First-principles data

With DFT (PBE), we obtain for gadolinium scandate (space group P-3m1) (4/4 superlattice) a calculated density of 6.477 g cm⁻³, a ⟨dNN⟩ of 2.225 Å, a cell length a of 3.587 Å, a lattice parameter c of 23.03 Å, a mean Gd–neighbor distance (7 nearest neighbors) of 2.390 Å and a mean Sc–neighbor distance (7 nearest neighbors) of 2.274 Å. As measured, GdScO3 (perovskite, Pnma) has a density of 6.638 g/cm³ (from unit-cell volume). Calculations on ordered Mg0.5Zn0.5S (space group P3m1) with DFT (PBEsol) yield a calculated density of 3.060 g cm⁻³, a ⟨dNN⟩ of 2.352 Å, a cell length a of 3.891 Å, a lattice parameter c of 6.364 Å and a mean Mg–neighbor distance (4 nearest neighbors) of 2.417 Å. Calculations on In2Ga2P2BiSb (space group P3m1) (1/1 superlattice) with DFT (PBEsol) yield a calculated density of 5.737 g cm⁻³, a ⟨dNN⟩ of 2.566 Å, a cell length a of 4.214 Å, a lattice parameter c of 14.34 Å, a mean Sb–neighbor distance (4 nearest neighbors) of 2.708 Å and a mean Bi–neighbor distance (4 nearest neighbors) of 2.806 Å. With DFT-LDA, we obtain for InGaB2P2Sb2 (space group P3m1) (3 + 3 superlattice) a calculated density of 5.365 g cm⁻³, a ⟨dNN⟩ of 2.160 Å, a cell length a of 3.782 Å, a lattice parameter c of 38.36 Å, a mean Ga–neighbor distance (4 nearest neighbors) of 2.409 Å and a mean In–neighbor distance (4 nearest neighbors) of 2.528 Å. With DFT (PBE), we obtain for NiPdGe2 (space group P21/m) (1 + 1 superlattice) a calculated density of 8.479 g cm⁻³, a ⟨dNN⟩ of 2.422 Å, a cell length a of 5.653 Å, a unit-cell parameter b of 3.521 Å, a lattice parameter c of 6.108 Å and a lattice angle β of the conventional cell of 90.33 degrees. With DFT (r2SCAN), we obtain for CuAu-ordered Ga2PAs (space group P-4m2) a calculated density of 4.747 g cm⁻³, a ⟨dNN⟩ of 2.393 Å, a cell length a of 3.931 Å, a lattice parameter c of 5.553 Å and a mean Ga–neighbor distance (4 nearest neighbors) of 2.407 Å. With PBE+D3(BJ), we obtain for SnTeSe (space group C2/m) a calculated density of 6.535 g cm⁻³, a ⟨dNN⟩ of 2.814 Å, a cell length a of 13.35 Å, a unit-cell parameter b of 4.028 Å, a lattice parameter c of 7.069 Å and a lattice angle β of the conventional cell of 119.5 degrees. Calculations on HfZrW2N4 (space group P-3m1) (1 + 1 superlattice) with DFT (PBE) yield a calculated density of 12.96 g cm⁻³, a ⟨dNN⟩ of 2.226 Å, a cell length a of 2.947 Å, a lattice parameter c of 11.81 Å, a mean Hf–neighbor distance (6 nearest neighbors) of 2.280 Å and a mean Zr–neighbor distance (6 nearest neighbors) of 2.323 Å. With PBE+D3(BJ), we obtain for BeBrCl (space group Ima2) (1/1 superlattice) a calculated density of 2.817 g cm⁻³, a ⟨dNN⟩ of 2.080 Å, a cell length a of 5.337 Å, a unit-cell parameter b of 5.428 Å, a lattice parameter c of 10.12 Å and a mean Br–neighbor distance (2 nearest neighbors) of 2.189 Å. With DFT (PBEsol), we obtain for SnGe3Se2S2 (space group Pm) (1 + 1 superlattice) a calculated density of 5.226 g cm⁻³, a ⟨dNN⟩ of 2.596 Å, a cell length a of 4.058 Å, a unit-cell parameter b of 7.819 Å, a lattice parameter c of 5.598 Å and a lattice angle β of the conventional cell of 91.92 degrees. With DFT (PBEsol), we obtain for ordered Mo0.5W0.5B2 (space group P-3m1) (4/4 superlattice) a calculated density of 9.867 g cm⁻³, a ⟨dNN⟩ of 1.933 Å, a cell length a of 3.003 Å, a lattice parameter c of 27.84 Å, a mean W–neighbor distance (10 nearest neighbors) of 2.337 Å and a mean Mo–neighbor distance (10 nearest neighbors) of 2.330 Å. Calculations on rutile tungsten dioxide (space group P42/mnm) with DFT (PBE) yield a calculated density of 10.56 g cm⁻³, a ⟨dNN⟩ of 1.984 Å, a cell length a of 5.008 Å, a lattice parameter c of 2.707 Å and a mean W–neighbor distance (6 nearest neighbors) of 2.036 Å. Measurements on WO2 (P21/c) find a density of 10.8 g/cm³. With DFT (r2SCAN), we obtain for ordered In0.5Ga0.5Sb (space group P3m1) (4/4 superlattice) a calculated density of 5.535 g cm⁻³, a ⟨dNN⟩ of 2.731 Å, a cell length a of 4.477 Å, a lattice parameter c of 29.59 Å, a mean In–neighbor distance (4 nearest neighbors) of 2.800 Å and a mean Ga–neighbor distance (4 nearest neighbors) of 2.708 Å. Calculations on Al3PSb2 (space group Imm2) with DFT (PBEsol) yield a calculated density of 3.797 g cm⁻³, a ⟨dNN⟩ of 2.473 Å, a cell length a of 4.189 Å, a unit-cell parameter b of 12.56 Å, a lattice parameter c of 5.909 Å and a mean Sb–neighbor distance (4 nearest neighbors) of 2.648 Å. Calculations on HfFeNi (space group Imma) (1/1 superlattice) with DFT (PBE) yield a calculated density of 11.65 g cm⁻³, a ⟨dNN⟩ of 2.576 Å, a cell length a of 4.854 Å, a unit-cell parameter b of 4.901 Å, a lattice parameter c of 7.026 Å and a mean Ni–neighbor distance (6 nearest neighbors) of 2.458 Å. Calculations on Sn4SSe2Te (space group Pm) with rev-vdW-DF2 yield a calculated density of 5.821 g cm⁻³, a ⟨dNN⟩ of 2.763 Å, a cell length a of 4.594 Å, a unit-cell parameter b of 4.212 Å, a lattice parameter c of 11.68 Å and a lattice angle β of the conventional cell of 90.11 degrees.